Simulation summary

At the r²SCAN with half a core hole level, an O atom (neighbours Ga at 1.85 Å (which has 4 O), In at 2.12 Å (5 O), In at 2.15 Å (5 O); 3.6 Å from the defect) at an O vacancy (charge 0; the missing O was bonded to 3 In and 1 Ga; nearest metals Ga at 1.4 Å, In at 1.9 Å, In at 2.2 Å, In at 2.6 Å and Ga at 3.4 Å) in amorphous form of InGaZnO4 (spectrum broadened by 1 eV, photon energies calibrated using the experimental ZnO peak) (remark: not checked against measurements; a learned potential made the glass) shows an O K-edge XAS peak cross-section (1st of 3 peaks) of 1.01 Mb, a σ_peak (O K-edge, 2nd of 3 peaks) of 1.08 Mb and an absolute height of the 3rd of 3 oxygen K-edge absorption peaks of 0.46 Mb.